Computed values

According to PBEsol (partly with r2SCAN force constants) + T-matrix, Li_C in 3C-silicon carbide (space group F-43m) (net charge +3, off-centre Li in the optimised geometry, akin to an interstitial with an adjacent vacancy) (remark: not checked against measurements; the defect's scattering is probably a little low; a charged defect's resonance can depend on the cell's size; from a small supercell, whose images affect the defect strongly) has a lowest resonant phonon-scattering frequency (sharp or broad, from the scattering phase shifts) of 5.3 THz.

According to r2SCAN on HSE06 geometries, Y on La's site next to a vacancy of O in hexagonal La2O3 (space group P-3m1) (charge +1, spin 1/2, on the O site with 6 La at a mean 2.73 Å, about Cs symmetry, nucleus: La with 6 O at 2.30 to 2.70 Å, 4.11 Å from the atom with the most spin) (remark: the isotropic part lacks core polarization) has an isotropic ¹³⁹La hyperfine coupling a of 138 MHz and an axial ¹³⁹La hyperfine coupling b (A∥ = a + 2b) of 21.5 MHz.